Simulation summary

crystal; symmetry; theory; atomic volume [Å^3/atom]
orthorhombic Sc2HfNi4Si4; Immm; r2SCAN; 14
cubic YMgAgAu; F-43m; r2SCAN; 21
tetragonal Ba2RhCu3Sb4; P-4m2; r2SCAN; 24
triclinic C10H20Cl3NbO2; P-1; r²SCAN+rVV10; 10
Nb3Mn3N; I41md; r2SCAN; 14
Fe-1212 (Sr2YCu2FeO7); Ima2; r²SCAN+U; 13
cubic Rb4CaCd3Br12; Im-3m; r²SCAN+rVV10; 33
orthorhombic Sc5HfZn6; Cmmm; r2SCAN; 18